Calculated properties

## short-circuited Mo(110)/HfO2(001)/Mo(110) capacitor with a polar Pca2_1 film, 10 cation layers thick, bcc Mo electrodes strained to the film, abrupt single-domain model, P relative to cubic fluorite, layers numbered from the interface P points away from
r2SCAN+rVV10 results
remark: not checked against measurements
density of states at the Fermi level in cation plane 1: 0.099 per eV per cation
density of states at the Fermi level in cation plane 2: 0.0057 per eV per cation
density of states at the Fermi level in cation plane 3: 0.00029 per eV per cation
density of states at the Fermi level in cation plane 4: 1.8e-05 per eV per cation
density of states at the Fermi level in cation plane 5: 1.6e-06 per eV per cation
density of states at the Fermi level in cation plane 6: 3.6e-06 per eV per cation

## short-circuited Mo(110)/Hf0.5Zr0.5O2(001)/Mo(110) capacitor with a polar Pca2_1 film, 8 cation planes thick, ordered alloy, bcc Mo strained to fit the film, abrupt single-domain model, polarization counted from cubic fluorite, with Zn in place of all the outermost cations and 1 O removed for each outermost cation at its top interface, polarized away from the top interface, planes counted from the interface that the polarization points away from
r2SCAN+rVV10 results
remark: not checked against measurements
density of states at the Fermi level in cation plane 1: 0.069 per eV per cation
density of states at the Fermi level in cation plane 2: 0.0093 per eV per cation
density of states at the Fermi level in cation plane 3: 0.00079 per eV per cation
density of states at the Fermi level in cation plane 4: 5.8e-05 per eV per cation
density of states at the Fermi level in cation plane 5: 4.8e-05 per eV per cation
density of states at the Fermi level in cation plane 6: 0.00059 per eV per cation

## a shorted capacitor of polar (Pca21) Hf0.5Zr0.5O2 (001) between IrAl(110) electrodes, 8 cation planes thick, ordered alloy, CsCl-type IrAl strained to fit the film, abrupt single-domain model, polarization counted from cubic fluorite, polarized from bottom to top, with one O moved from the film's outermost layer into the electrode at the top interface, one per 79 Å², neutral cell, planes counted from the interface that the polarization points away from
r2SCAN+rVV10 results
remark: not checked against measurements; an electrode reconstructed; the defect may be spread over several sites
density of states at the Fermi level in cation plane 1: 0.067 per eV per cation
density of states at the Fermi level in cation plane 2: 0.0024 per eV per cation
density of states at the Fermi level in cation plane 3: 0.00018 per eV per cation
density of states at the Fermi level in cation plane 4: 1.2e-05 per eV per cation
density of states at the Fermi level in cation plane 5: 3.3e-05 per eV per cation
density of states at the Fermi level in cation plane 6: 0.00041 per eV per cation

## (0001)-oriented wurtzite Ga0.67Sc0.33N between short-circuited zirconium-terminated ZrN(111) electrodes, t = 8 cation planes, chain-ordered alloy with zigzag chains of the less abundant cation, B1 ZrN lattice-matched to the film by strain, single domain, numbering starting at the interface P points away from
r2SCAN+rVV10 results
remark: not checked against measurements; an interface reacted
density of states at the Fermi level in cation plane 1: 0.12 per eV per cation
density of states at the Fermi level in cation plane 2: 0.037 per eV per cation
density of states at the Fermi level in cation plane 3: 0.0078 per eV per cation
density of states at the Fermi level in cation plane 4: 0.0013 per eV per cation
density of states at the Fermi level in cation plane 5: 0.0014 per eV per cation
density of states at the Fermi level in cation plane 6: 0.010 per eV per cation

## wurtzite-phase Al0.67Sc0.33N(0001) layer between two platinum (111) contacts held at the same potential, 8 cation planes thick, ordered alloy with zigzag chains of the rarer cation, fcc Pt strained to fit the film, abrupt single-domain model, with Nb in place of the metal of the electrode's first plane at its top interface, polarized away from the top interface, planes counted from the interface that the polarization points away from
r2SCAN+rVV10 results
remark: not checked against measurements; an electrode reconstructed
density of states at the Fermi level in cation plane 1: 0.035 per eV per cation
density of states at the Fermi level in cation plane 2: 0.0044 per eV per cation
density of states at the Fermi level in cation plane 3: 0.00044 per eV per cation
density of states at the Fermi level in cation plane 4: 5.8e-05 per eV per cation
density of states at the Fermi level in cation plane 5: 0.00019 per eV per cation
density of states at the Fermi level in cation plane 6: 0.00045 per eV per cation

## short-circuited W(110)/ZrO2(001)/W(110) capacitor with a polar Pca2_1 film, 8 cation planes thick, bcc W strained to fit the film, abrupt single-domain model, polarization counted from cubic fluorite, with 1/2 O removed and 1/2 N added for each outermost cation at its top interface, polarized toward the top interface, planes counted from the interface that the polarization points away from
r2SCAN+rVV10 results
remark: not checked against measurements
density of states at the Fermi level in cation plane 1: 0.094 per eV per cation
density of states at the Fermi level in cation plane 2: 0.0062 per eV per cation
density of states at the Fermi level in cation plane 3: 0.00029 per eV per cation
density of states at the Fermi level in cation plane 4: 2.7e-05 per eV per cation
density of states at the Fermi level in cation plane 5: 4.8e-05 per eV per cation
density of states at the Fermi level in cation plane 6: 0.00056 per eV per cation